{"formula": "elementary step CH3CH2C(O)CHCHCHC* + * → CH3CH2C(O)CHCCHC* + H* on Ru(0001)", "xc": "harmonic transition-state theory on optB88-vdW//rev-vdW-DF2", "remark": "the same calculation in rev-vdW-DF2 missed its lab check on barriers", "log10(k_1/s⁻¹), forward step, T = 200 °C": 10.3, "log10(k_1/s⁻¹), forward step, T = 300 °C": 10.8, "log10(k_1/s⁻¹), forward step, T = 400 °C": 11.2, "log10(k_rev/s⁻¹) at 300 °C, per site at unit coverages": 8.1}
{"formula": "dissociative electron capture by gaseous RuH2(CO)2 to give RuH(CO)2⁻ and atomic hydrogen", "xc": "CCSD(T)//ωB97X-D3(BJ)", "remark": "not checked against measurements", "E_th (thermochemical, 0 K) [eV]": 1.04}
{"formula": "molybdenum phosphide", "sg": "P-6m2", "case": "freestanding (0001) thin film (t = 1.11 nm), conduction along [11-20] at 300 K, ordered array of 5.5 fluorine adatoms per nm² on the upper face of 7 atomic layers ending in molybdenum on both sides", "xc": "PBEsol on rescaled r²SCAN geometries", "remark": "not checked against measurements; functionals differ widely on its moments", "ballistic conductance per unit width for a Fermi level shift of -0.2 eV [G₀/nm]": 9.09, "ballistic conductance per unit width for a Fermi level shift of -0.1 eV [G₀/nm]": 8.94, "ballistic conductance per unit width for a Fermi level shift of +0.1 eV [G₀/nm]": 7.34, "ballistic conductance per unit width for a Fermi level shift of +0.2 eV [G₀/nm]": 6.86}
{"formula": "Al in place of one Ni atom 1.7 Å below the ferromagnetic Ni(100) surface", "xc": "r²SCAN+rVV10 on rescaled rev-vdW-DF2 geometries", "remark": "the same calculation in rev-vdW-DF2 missed its lab check on pure metals", "E_f(Al_Ni) vs. solid Al and FM bulk Ni [eV]": -1.43, "segregation energy ΔE_seg referenced to a like site 5.2 Å beneath the surface (negative values favour this site) [eV]": 0.05}
{"formula": "low-density non-crystalline InGaZnO4 (mass density 5.53 g/cm³)", "case": "Ga atom (neighbours O at 1.80, 1.89 and 1.90 Å; H at 1.58 Å; nearest metal In at 3.05 Å; 1.58 Å from the defect) at an O vacancy holding one H (charge +1; as H on metal; the missing O was bonded to 1 In, 2 Ga and 1 Zn; nearest metals Ga at 1.7 Å, In at 2.5 Å, Ga at 2.6 Å, Zn at 2.7 Å and Ga at 3.4 Å)", "xc": "r²SCAN ΔSCF", "remark": "not checked against measurements; a learned potential made the glass; without the cell's charged background, about 0.2 eV higher per unit of positive charge", "Ga 2p XPS binding energy shift vs. the mean over Ga atoms in the defect-free film [eV]": -0.29}
{"formula": "Si2ON2", "sg": "Cmc21", "case": "Pd on Si's site", "xc": "HSE06", "remark": "less sure for a partly filled d or f shell; the host's gap may be too narrow", "transition level ε(0/+1) measured from the VBM [eV]": 0.65, "transition level ε(0/+1) measured down from the CBM [eV]": 5.95, "transition level ε(-1/0) measured from the VBM [eV]": 1.82, "transition level ε(-1/0) measured down from the CBM [eV]": 4.77, "transition level ε(-2/-1) measured from the VBM [eV]": 3.60, "transition level ε(-2/-1) measured down from the CBM [eV]": 3.00}
{"formula": "gaseous ZnCl2(C2H4)", "case": "name: dichloro(ethylene)zinc", "xc": "ωB97M-V//ωB97X-D3(BJ)", "C 2p AO contribution to the excess-electron MO (optimized anion) [%]": 83, "Zn 4s AO contribution to the excess-electron MO (optimized anion) [%]": 5, "proportion of the additional electron's orbital in the relaxed negative ion not described by the free atoms' occupied shells [%]": 5, "RMS orbital radius of the additional electron in the relaxed negative ion [Å]": 1.9}
{"formula": "monoclinic hafnia", "sg": "P21/c", "case": "Mn substitutional on Hf, charge +1, spin 2, about C1 symmetry, nucleus: O with 1 Mn at 1.84 Å and 2 Hf at 2.09 to 2.15 Å, 1.84 Å from the atom with the most spin", "xc": "r²SCAN on HSE06 geometries", "remark": "the ground state is unsure; in a test radical the isotropic part was over 25% off the all-electron value", "¹⁷O isotropic hyperfine coupling constant [MHz]": -1.21, "A_dip(¹⁷O) (A∥ = A_iso + 2A_dip) [MHz]": 3.13}
{"formula": "interstitial hydrogen in amorphous indium zinc oxide (In:Zn = 1:2)", "case": "independent structural model 2 with 156 atoms", "xc": "HISS", "remark": "a learned potential made the glass; the activation energy is too high, to judge by measurements; corrected for the glass's own relaxation", "long-range migration barrier from the lowest-energy site, charge state +1 [eV]": 1.52}
{"formula": "amorphous oxide with a metal composition of In:Ga:Zn = 5:1:6", "case": "O atom (bonded to 3 In and 2 Zn; to 3 In and 1 Zn without the defect; 2.37 Å from the defect) at an O vacancy (charge 0; the missing O was bonded to 2 In and 2 Zn; nearest metals Zn at 2.1 Å, In at 2.3 Å, Zn at 2.3 Å, In at 2.5 Å and Zn at 2.9 Å)", "xc": "r2SCAN", "remark": "not checked against measurements; a learned potential made the glass; it may ionize in a larger cell; with the core hole its sign may differ", "O 1s binding energy shift without final-state effects, relative to the O average in the defect-free film [eV]": 0.04, "initial-state O 1s core-level shift (CLS) from the same atom's binding energy in the pristine structure [eV]": 0.52}
{"formula": "fragmentation of surface-bound Mo(NH2)Cl3 into surface-bound MoCl3 and NH2 on the (001) face of beta-Mo2N terminated by molybdenum and nitrogen", "xc": "harmonic transition-state theory on RPBE//rev-vdW-DF2", "log10(k_1/s⁻¹), forward step, T = 200 °C": 0.7, "log10(k_1/s⁻¹), forward step, T = 300 °C": 2.8, "log10(k_1/s⁻¹), forward step, T = 400 °C": 4.4, "log10(k_rev/s⁻¹) at 300 °C, per site at unit coverages": 8.2}
{"formula": "non-crystalline SiO2 with 4.1 surface OH groups per square nanometer", "case": "(cyclopentadienyl)tris(dimethylamido)hafnium adsorbed on a full inhibitor layer of (dimethylamino)trimethylsilane (bound by SiMe3(NMe2) + H* → SiC3H9* + C2H7N; 2.8 per nm²), less one molecule per cell,, cell footprint 1.45 nm²", "xc": "optB88-vdW//r²SCAN+rVV10", "remark": "not checked against measurements; one patch of a glass that a learned potential made; the slab has a lower form", "molecular adsorption energy (negative if bound) [eV]": -1.03}
{"formula": "Cu on Pd(110) in pseudomorphic registry", "case": "1 ML film", "xc": "r²SCAN+rVV10", "remark": "the program warned about an electronic state; the slab's magnetism may be an artefact", "WF [eV]": 4.75, "minimum interatomic distance between the first monolayer and substrate Pd [Å]": 2.51, "net Bader charge per atom of the first layer [e]": 0.20, "top-layer spin magnetic moment per atom (Hirshfeld, absolute value) [μB]": 0.05, "first moment of the top layer's d-projected DOS relative to E_F [eV]": -1.73}
{"formula": "α-Al2O3(0001), hydroxylated, 15.3 bridging OH groups/nm²", "case": "reaction O-H* + O-InMe2* → (O)2InMe* + CH4 (later ligand exchange; following O-H* + InMe3 → O-InMe2* + CH4; the grafted In is bonded to one O and one OH of the surface), cell cross-section 1.37 nm² parallel to the surface", "xc": "RPBE//r²SCAN+rVV10", "remark": "not checked against measurements", "reaction energy with products at infinite separation [eV]": -0.69, "energy of reaction to the adsorbed products (desorption not included) [eV]": -0.59, "E_des of the gaseous product [eV]": -0.11}
{"formula": "Si nitride Si-N bond cleavage by F⁻ (Si(NH2)2F-NHSiH3 cluster, water as solvent)", "case": "4 additional explicit H₂O, etchant at 1 mol L⁻¹, associative reaction path", "xc": "PBE0-D3(BJ)/SMD//B3LYP-D4", "remark": "this method missed its lab check; the change with temperature is unreliable; probably overstates the barrier, as another protonated group would leave first; ωB97M-V's Si-N barriers are far below those from measured etch rates", "log10 of the Eyring rate constant per bond (s⁻¹) at 80 °C and 1 M etchant": 0.5}
{"formula": "gaseous SiF2(NH2)2", "case": "name: diaminodifluorosilane", "xc": "binary-encounter-Bethe (BEB) theory on Hartree-Fock orbitals with an ωB97M-V threshold", "remark": "not checked against measurements", "electron-impact ionisation rate coefficient for Maxwellian electrons at kT = 2 eV [m³/s]": 1.3e-16, "electron-impact ionisation rate coefficient for Maxwellian electrons at kT = 3 eV [m³/s]": 1.1e-15, "electron-impact ionisation rate coefficient for Maxwellian electrons at kT = 5 eV [m³/s]": 8e-15, "electron-impact ionisation rate coefficient for Maxwellian electrons at kT = 10 eV [m³/s]": 4.8e-14}
{"formula": "Al(CH3)2Cl2* on γ-TiAl(110) with Al termination", "xc": "rev-vdW-DF2", "remark": "this method missed its lab check; some starts fell apart, so it may be short-lived", "reaction energy to form it from solid aluminum and gaseous CH4, HCl and H2 [eV]": -2.47}
{"formula": "the gas-phase dissociation MoCp(CO) → MoCp + CO", "xc": "r²SCAN-D4//ωB97X-D3(BJ)", "remark": "not checked against measurements; a ground state's spin is unsure", "bond dissociation energy (BDE) at 0 K [eV]": 2.39}
{"formula": "Ru at an Zr site in a-Ru50Zr50", "case": "unweighted average over sites", "xc": "r2SCAN", "remark": "a learned potential made the glass", "Bader charge of Ru [e]": -0.59, "Bader volume of Ru [Å³]": 19.4, "magnetic moment of Ru [μB]": 0.0, "distance from Ru to its nearest neighbor [Å]": 2.56}
{"formula": "Mo(CO)3 adsorbed on Si-terminated Mo5Si3(110)", "xc": "rev-vdW-DF2", "net Bader charge of the adsorbate [e]": -0.57, "Δφ on adsorption at 1.01 nm² per adsorbate [eV]": 0.50, "highest-frequency harmonic mode of the adsorbate [cm^-1]": 1977}
{"formula": "reaction of adsorbed TiBr4 with adsorbed H to form adsorbed TiBr3 and adsorbed HBr on the Si-terminated (111) surface of TiSi2 in the C54 structure", "xc": "RPBE//rev-vdW-DF2", "activation energy relative to the separately adsorbed reactants [eV]": 1.03}
{"formula": "an isolated pair of neutral Ni and Os atoms", "case": "lowest electronic state found, relative to the separate atoms", "xc": "scalar-relativistic MP2", "remark": "not checked against measurements; lacks spin-orbit coupling, which matters here; far from CCSD(T), as second order isn't enough", "energy relative to the separated atoms at R = 1.4 Å [eV]": 15.54, "energy relative to the separated atoms at R = 1.5 Å [eV]": 7.917}
{"formula": "Σ67 (337)[1-10] symmetric tilt grain boundary in fluorite NiSi2", "xc": "r2SCAN", "remark": "a lower structure may exist; may depend on the cell's size", "shortest Ni-Ni contact [Å]": 2.51, "shortest Ni–Si interatomic distance [Å]": 2.23, "shortest Si-Si contact [Å]": 2.33}
{"formula": "isolated system of one neutral lithium atom and one neutral antimony atom", "case": "lowest-energy state found, zero impact parameter, as a function of c.m. collision energy", "xc": "scalar-relativistic ωB97M-V", "remark": "not checked against measurements", "classical turning point at 1 eV [Å]": 1.828, "classical turning point at 3 eV [Å]": 1.659, "classical turning point at 10 eV [Å]": 1.328, "classical turning point at 30 eV [Å]": 1.034, "classical turning point at 100 eV [Å]": 0.761, "classical turning point at 300 eV [Å]": 0.534}